r²SCAN+rVV10 predicts that the band of the antisymmetric Ge-O stretch of OH bonded to Ge (one mode per cell) at the reacting site after the step Ge-O-H* + HfCl4 → Ge-O-HfCl3* + HCl (earlier: GeCl4 binds at O-H and loses Cl as HCl, then H2O replaces the grafted group's Cl with OH, releasing HCl (three times)) on α-cristobalite SiO<sub>2</sub>(101) surface with 4.9 single silanol groups per nm² (slab model with a cell area of 1.6 nm²) (remark: such values missed their lab check in r2SCAN+rVV10; the product may have lower forms) has a harmonic wavenumber of 780 cm-1.